First-principles data

NbS2, neutral S vacancy in a sheet, 36-atom cell / PBEsol / vacuum work function: 5.9 eV
Al₄As₅Ga₂P [Cm] / HSE06@PBE / theoretical largest spacing between adjacent energy levels near the Fermi level: 1.921 eV / theoretical E_LUMO − E_HOMO: 1.921 eV